{"compound": "ThIrAl", "space_group": "P31m", "system": "Fe substituting for Ir (next to 3 Al and 6 Th), 1 in 9", "method": "r²SCAN", "density of states N(E) averaged over approximately EF ± 0.4 eV [states/eV per atom]": 0.642}
{"compound": "rhombohedral SrLa3Rh8", "space_group": "R3m", "system": "neutral Rh vacancy (V(Rh)) (site 1 of 4), 36-atom cell", "method": "BEEF-vdW", "density of states N(E) averaged over approximately EF ± 0.4 eV [states/eV per atom]": 0.752}
{"compound": "Sn2Pt3S3Se7", "space_group": "P3m1", "method": "TM", "density of states N(E) averaged over approximately EF ± 0.4 eV [states/eV per atom]": 0.167}
{"compound": "ε-TiO", "system": "Fe-on-Ti substitution (Fe(Ti)) (6-fold site), 1 in 18", "method": "LDA", "remark": "doubtful: the average over energy may be far from the value at the Fermi level itself, and can even change the other way", "density of states N(E) averaged over approximately EF ± 0.4 eV [states/eV per atom]": 0.227}
{"compound": "beta′-Mg9Si5", "system": "Cd-on-Mg substitution (Cd(Mg)) (4-fold site), 1 in 18", "method": "r2SCAN+SOC", "density of states N(E) averaged over approximately EF ± 0.4 eV [states/eV per atom]": 0.069}
{"compound": "tetragonal Ti2SiAs3", "space_group": "P-4m2", "method": "PBEsol", "density of states N(E) averaged over approximately EF ± 0.4 eV [states/eV per atom]": 0.332}
{"compound": "hexagonal PdPtGe", "space_group": "P6_3mc", "system": "neutral Ge vacancy (V(Ge)), 36-atom cell", "method": "HSE06", "density of states N(E) averaged over approximately EF ± 0.4 eV [states/eV per atom]": 0.292}
{"compound": "monoclinic HfSi2", "space_group": "C2/c", "method": "PBEsol", "density of states N(E) averaged over approximately EF ± 0.4 eV [states/eV per atom]": 0.259}
{"compound": "tetragonal Pt2PdZn4", "space_group": "I4/mmm", "system": "neutral antisite Zn on the Pt sublattice (Zn(Pt)), 28-atom cell", "method": "r²SCAN", "density of states N(E) averaged over approximately EF ± 0.4 eV [states/eV per atom]": 0.274}
{"compound": "tetragonal Y2ScInO", "space_group": "P4/mmm", "system": "neutral O vacancy (V(O)), 30-atom cell", "method": "LDA", "density of states N(E) averaged over approximately EF ± 0.4 eV [states/eV per atom]": 0.749}
{"compound": "cubic CoPtZn2", "space_group": "Fm-3m", "system": "Cu-on-Zn substitution (Cu(Zn)), 1 in 16", "method": "PBEsol", "density of states N(E) averaged over approximately EF ± 0.4 eV [states/eV per atom]": 0.788}
{"compound": "monoclinic SrCaIrGaO6", "space_group": "Cm", "method": "r²SCAN", "density of states N(E) averaged over approximately EF ± 0.4 eV [states/eV per atom]": 0.321, "DOS spin polarization near EF [%]": -80.84, "maximum spin magnetic moment on a single atom [μ_B]": 1.102, "mixing energy relative to Sr2IrGaO6 and Ca2IrGaO6 in the C2/m structure [meV/atom]": 7.663}